{"formula": "missing O atom with 2 H atoms added, near the boundary of amorphous Al2O3 on amorphous InGaZnO4", "case": "1.2 Å into the amorphous Al2O3 from interface 1", "xc": "TASK", "remark": "one site in one model; the passivant doesn't stay bonded at the defect; includes a wider rearrangement of the stack; an unsure charge correction; its depth differs with its charge; the same calculation in HSE06 missed its lab check", "(+4/+2) charge transition level above the a-InGaZnO4 VBM [eV]": 1.73}
{"formula": "melt-quenched amorphous InGaZnO4 (quench rate 270 K/ps)", "case": "O atom (bonded to 1 In and 3 Zn at 1.89 to 2.23 Å), defect-free, quenched sample 1", "xc": "r²SCAN with semicore states", "remark": "such values missed their lab check; a learned potential made the glass", "¹⁷O quadrupole coupling C_Q (eQV_zz/h) [MHz]": 2.11}
{"formula": "cubic Ga7Pd3", "sg": "Im-3m", "case": "r2SCAN structure", "xc": "LAK", "ρ₀λ product (constant mean free path approximation) [×10⁻¹⁶ Ω m²]": 17.7}
{"formula": "pseudomorphic W on monolayer MoS2", "xc": "rev-vdW-DF2", "remark": "the same calculation in r2SCAN+rVV10 missed its lab check on wetting", "differential formation energy per atom of monolayer 1, unstrained bulk metal reference (wetting if negative) [eV]": 3.16, "formation energy per atom of monolayer 2 relative to the unstrained bulk metal [eV]": -0.17, "formation energy per atom of monolayer 3 relative to the unstrained bulk metal [eV]": 0.82, "energy per unit area to cover the bare substrate with one monolayer taken from the bulk metal [J m-2]": 5.81, "energy released per atom on forming the first monolayer from free gas-phase atoms (positive if exothermic) [eV]": 5.57}
{"formula": "the gas-phase dissociation ReF4⁺ → ReF3⁺ + F", "xc": "ωB97M-V//ωB97X-D3(BJ)", "remark": "not checked against measurements", "energy change on dissociation at 0 K [eV]": 3.77}
{"formula": "diamond cubic Si", "sg": "Fd-3m", "case": "Nb on Si's site, in its lowest form at each charge", "xc": "r2SCAN meta-GGA", "isotropic elastic dipole in charge state -1 with the Fermi level at the VBM (positive for lattice expansion) [eV]": 5.7}
{"formula": "bare Ru(0001)", "case": "HfCl4 adsorbed on a full inhibitor layer of 1,2,4-triazole (bound by triazole → C2H3N3*; 3.8 per nm²), less one molecule per cell,, 1.57 nm² cell, gas at 10 Pa", "xc": "transition-state theory on r²SCAN+rVV10", "remark": "not checked against measurements; with estimated vibrations", "log10 of the equilibrium site occupancy (fraction of sites) by the intact molecule at 250 °C, neglecting reactions": 0.0}
{"formula": "the reaction SiCl3I* → SiCl3* + I* on Si-terminated C49-TiSi2(021) (axes a < c < b)", "xc": "RPBE//rev-vdW-DF2", "apparent activation energy relative to the gas-phase reactant [eV]": 0.64}
{"formula": "monoclinic (P21/c) ZrO2 with Ba on 6.25% of the cation sites and W on 6.25% of the cation sites", "case": "stress-free, one quasi-random Zr28Ba2W2O64 cell", "xc": "r²SCAN+rVV10", "effective coordination number of barium": 6.6, "d_mean(Ba), bond length [Å]": 2.510, "effective coordination number of zirconium": 6.3, "d_mean(Zr), bond length [Å]": 2.131, "effective coordination number of tungsten": 5.5, "d_mean(W), bond length [Å]": 1.907}
{"formula": "amorphous In-Ga-Zn oxide (In:Ga:Zn = 3:1:1)", "case": "Zn atom (bonded to 4 O at 1.92 to 2.03 Å), defect-free, quenched sample 3", "xc": "r²SCAN with semicore states", "remark": "such values missed their lab check; a learned potential made the glass; the sign means little, as η is near 1", "⁶⁷Zn quadrupolar coupling constant C_Q [MHz]": 11.3}
{"formula": "(0001)-oriented alpha-quartz SiO2 substrate with 9.7 geminal surface hydroxyls per nm²", "case": "ordered monolayer of the silanetriol C11H26O3Si (O-H* + R-Si(OH)3 → O-Si(OH)2R* + H2O, R = undecyl)", "xc": "optB88-vdW on rev-vdW-DF2 geometries", "remark": "this kind of calculation missed its lab check; the silanes aren't cross-linked; at one density or more, includes a rearrangement of the surface", "most favorable packing density by energy per molecule (3.25 or 4.87) [molecules/nm²]": 4.87}
{"formula": "oxygen interstitial close to the amorphous Al2O3/amorphous InGaZn4O7 interface", "case": "5.4 Å into the amorphous Al2O3 from interface 2, bonded to 1 O at charge +2, bonded to 4 Al at charge -2, Fermi level at the VBM of amorphous InGaZn4O7, against O2 molecules", "xc": "HISS", "remark": "one site in one model; not checked against measurements", "E_f (q = +2) [eV]": -1.82, "E_f (q = +1) [eV]": -0.45}
{"formula": "rutile TiO2", "sg": "P42/mnm", "case": "vacant Ti site, charge -3, spin 1/2, about C1 symmetry, nucleus: O with 3 Ti at 1.93 to 2.01 Å, 2.66 Å from the atom with the most spin", "xc": "DD-PBE0 on HSE06 geometries", "remark": "this charge is never the stable one; the sign means little, as η is near 1", "¹⁷O CQ [MHz]": 1.33}
{"formula": "cyclo[CH(SiH2)CHCHCHCH] adsorbed on Co/Si-terminated CoSi(100)", "xc": "rev-vdW-DF2", "r(Si–C) within the adsorbate [Å]": 1.90, "maximum C-C bond length within the adsorbate [Å]": 1.55}
{"formula": "amorphous ternary oxide containing indium and gallium in a mole ratio of 1 to 5", "case": "O atom (neighbours Ga at 1.86 Å (which has 5 O), Ga at 1.91 Å (3 O), Ga at 1.95 Å (5 O); 2.29 Å from the defect) at an O vacancy holding one H (charge -1; as H on metal; the missing O was bonded to 3 Ga; nearest metals Ga at 1.9 Å, Ga at 2.0 Å, Ga at 2.6 Å, Ga at 3.2 Å and Ga at 3.4 Å)", "xc": "r²SCAN ΔSCF", "remark": "not checked against measurements; a learned potential made the glass; metals trap two of the electrons, and in HSE06 such forms are almost never as stable as charge +1; without the cell's charged background, about 0.2 eV higher per unit of positive charge", "ΔEB(O 1s) with respect to the pristine-film O average [eV]": -0.90}
{"formula": "4H-SiC", "case": "O interstitial adjacent to the O interstitial, 4H polytype, charge -1, spin 1/2, about C1 symmetry, nucleus: Si with 2 O at 1.63 to 1.75 Å and 3 C at 1.87 to 1.95 Å, 1.95 Å from the atom with the most spin", "xc": "DD-PBE0 on HSE06 geometries", "remark": "this charge is never the stable one; the isotropic part lacks core polarization", "²⁹Si isotropic hf coupling (Axx + Ayy + Azz)/3 [MHz]": 13.9, "²⁹Si dipolar hyperfine coupling T (A∥ = a_iso + 2T) [MHz]": -4.25}
{"formula": "hydroxylated monoclinic HfO2(-111) surface (2.3 terminal OH/nm², 2.3 bridging OH/nm²)", "case": "Cl atom (in Cl3Zr; bonded to Zr, and to Hf of the surface; Cl-Zr 2.53 Å, Cl-surface Hf 2.69 Å) of the adsorbed product of the step O-H* + ZrCl4 → O-ZrCl3* + HCl, coverage 0.76 per nm²", "xc": "r²SCAN+rVV10", "remark": "the product may have lower forms", "vertical position with respect to the top non-H surface atom prior to adsorption [Å]": 1.0}
{"formula": "wurtzite AlN", "case": "B at the Al position, net spin 1 μB at charge +1 and 0 μB at charge 0", "xc": "r2SCAN meta-GGA", "remark": "such energies were too low in their lab check", "vertical transition energy for radiative electron capture, initial charge state +1 [eV]": 3.47, "vertical photoionization energy for hole emission from charge state +1 [eV]": 1.44}
{"formula": "surface reaction Al(CH3)3(ads) + MoOCl3(ads) → Al(CH3)3Cl(ads) + MoOCl2(ads) on Mo(110)", "xc": "harmonic transition-state theory on optB88-vdW//rev-vdW-DF2", "remark": "the same calculation in rev-vdW-DF2 missed its lab check on barriers; only an estimate, as no saddle converged", "lg(kf/s⁻¹) at 200 °C, site-normalised, unit coverages": 2.8, "lg(kf/s⁻¹) at 300 °C, site-normalised, unit coverages": 4.7, "lg(kf/s⁻¹) at 400 °C, site-normalised, unit coverages": 6.1}
{"formula": "EtSH adsorbed on a free sheet of graphene", "case": "coverage 0.77 per nm², intact", "xc": "r²SCAN+rVV10", "net Bader charge of the adsorbate [e]": 0.00, "adsorbate-induced work-function shift, Δφ [eV]": 0.21}
{"formula": "HCN(ads) on HfSi(210) (Si-term., b < c < a)", "xc": "RPBE//rev-vdW-DF2", "remark": "the same calculation in rev-vdW-DF2 missed its lab check", "E_ads (negative if bound) [eV]": -0.96, "formation energy E_f with respect to gaseous CH4, NH3 and H2 [eV]": 2.24}
{"formula": "orthorhombic Ni2Si", "sg": "Pnma", "case": "free-standing (001) nanofilm (thickness 0.7 nm), 12 atomic layers, both faces Ni-terminated and cut 0.64 Å above the next Si layer, 300 K, current along [010]", "xc": "r2SCAN meta-GGA", "remark": "not checked against measurements", "ballistic conductance normalised to width [G₀/nm]": 5.46, "area-normalized ballistic conductance [×10¹⁵ S/m²]": 0.604, "ballistic conductance per unit area relative to bulk": 0.928, "electrical conductivity normalized to the bulk value for the same constant relaxation time": 0.901}
{"formula": "initially bare RuAl(110), after adsorbing 1.0 F per nm²", "case": "1.00 nm² cell", "xc": "r²SCAN+rVV10", "remark": "r2SCAN+rVV10's magnetism here may be an artefact", "pre-modification mean Bader charge of surface Ru that becomes bonded to 1 added F [e]": -1.83, "average Bader charge on surface Ru atoms with 1 added F, after surface modification [e]": -1.52, "mean d(Ru–Al) of intact back bonds, pre-modification, surface Ru receiving 1 added F [Å]": 2.577, "mean interatomic distance along intact Ru–Al back bonds in the modified surface, for surface Ru binding 1 added F [Å]": 2.608}
{"formula": "hydrogen-terminated silicon (100) (2×1, one hydrogen per dimer atom) compared to amorphous SiO2 with 4.1 OH groups per square nanometer", "case": "initial uptake of dichlorobis(cyclopentadienyl)hafnium with no inhibitor, precursor at 10 Pa", "xc": "transition-state theory on HSE06-D3(BJ)//r²SCAN+rVV10 (no better than guessing on published processes)", "remark": "r2SCAN+rVV10 missed its lab check on sticking probabilities; first steps on ideal surfaces, not a film's selectivity; one patch of a glass that a learned potential made; the limits are for a further step that takes 1 s or no time; the reference surface relaxed to a lower form; the slab has a lower form; this approach missed its lab check on selectivity; uptake on SiO2 may be too low", "lower limit of log₁₀[r_uptake(H-terminated Si)/r_uptake(SiO2)] at 150 °C": -22.3, "lower limit of log₁₀[r_uptake(H-terminated Si)/r_uptake(SiO2)] at 250 °C": -16.3, "lower limit of log₁₀[r_uptake(H-terminated Si)/r_uptake(SiO2)] at 350 °C": -13.4, "high end of the range of log10(rate of uptake on Si with H termination / rate on SiO2) at 150 °C": -11.2, "high end of the range of log10(rate of uptake on Si with H termination / rate on SiO2) at 250 °C": -8.8, "high end of the range of log10(rate of uptake on Si with H termination / rate on SiO2) at 350 °C": -7.1}
{"formula": "aqueous SiH2F-GeH3 + HF reaction (Si–Ge cleavage, SiGe cluster model)", "case": "3 further explicit waters, etchant at 1 mol/L, associative path", "xc": "ωB97M-V/C-PCM//B3LYP-D4", "remark": "this method missed its lab check; ωB97M-V's barriers for Ge and SiGe are far above those from measured etch rates", "overall free-energy barrier ΔG‡ (25 °C, largest climb from the reactants or any earlier minimum) [kJ/mol]": 83.1, "decadic logarithm of the Eyring–Polanyi rate per bond in s⁻¹ at 25 °C with etchant at 1 mol dm⁻³": -1.8}
{"formula": "amorphous mixed oxide of indium, gallium and zinc in the atomic proportions 2:1:2", "case": "O atom (bonded to 1 In, 1 Ga and 1 Zn at 1.84 to 2.19 Å), defect-free, quenched sample 1", "xc": "r²SCAN with semicore states", "remark": "such values missed their lab check; a learned potential made the glass", "¹⁷O quadrupole coupling C_Q (eQV_zz/h) [MHz]": -4.03}
{"formula": "amorphous mixed oxide of indium, gallium and zinc in the atomic proportions 1:3:6", "case": "Zn atom (neighbours O at 1.88, 1.93 and 2.00 Å; nearest metal Zn at 2.63 Å; 1.56 Å from the defect) at an O vacancy holding one H (charge 0; as H on metal; the missing O was bonded to 1 Ga and 3 Zn; nearest metals Zn at 1.6 Å, Zn at 1.7 Å, Zn at 1.8 Å, Zn at 3.5 Å and Zn at 3.5 Å)", "xc": "HSE06 on r²SCAN geometries", "remark": "a learned potential made the glass; this form is never the stable one in HSE06", "s-projected atomic spin population (PAW sphere) [electrons]": 0.016, "l = 1 projected spin population in the atom's PAW augmentation sphere [electrons]": 0.037, "d-orbital spin population in the atom's PAW sphere [electrons]": 0.026}
{"formula": "gas-phase ion-pair formation e⁻ + CuCl(CNMe) → CuCl⁻ + CNMe⁺ + e⁻", "case": "CNMe: methyl isocyanide", "xc": "CCSD(T)//ωB97X-D3(BJ)", "remark": "not checked against measurements", "0 K thermochemical limit for the reaction [eV]": 12.37}
{"formula": "amorphous mixed oxide of indium, gallium and zinc in the atomic proportions 4:2:3", "case": "Zn atom (bonded to 4 O; 3.92 Å from the defect) at interstitial H (charge -1; as H on metal; nearest metals In at 1.8 Å, In at 2.0 Å, Ga at 2.1 Å, In at 2.6 Å and In at 3.5 Å)", "xc": "r2SCAN meta-GGA", "remark": "such values missed their lab check; a learned potential made the glass; usually not the lowest form at this charge", "⁶⁷Zn quadrupolar coupling constant C_Q [MHz]": -17.7, "asymmetry parameter η of the electric field gradient tensor": 0.17}
{"formula": "hexagonal Co", "sg": "P63/mmc", "case": "randomly located carbon interstitial defects (C_i), 6.2 per 100 lattice sites, begun with parallel moments", "xc": "GGA-PBEsol", "rough proportion of the projected density of states (PDOS) at the Fermi energy due to cobalt [%]": 100, "rough proportion of the projected density of states (PDOS) at the Fermi energy due to carbon [%]": 0.0}
{"formula": "the gas-phase dissociative electron attachment e⁻ + GeHFCl2 → GeFCl2⁻ + H", "xc": "PBE0-D3(BJ)//ωB97X-D3(BJ)", "remark": "not checked against measurements", "0 K thermochemical limit for the reaction [eV]": -0.47}
{"formula": "bare TiN(100)", "case": "reaction Hf(NEtMe)4 → Hf(NEtMe)3* + NEtMe* (dissociative adsorption), 1.16 nm² cell", "xc": "r²SCAN+rVV10", "remark": "crowded by its periodic images", "difference in zero-point energy between the transition state and the separated reactants [eV]": -0.02}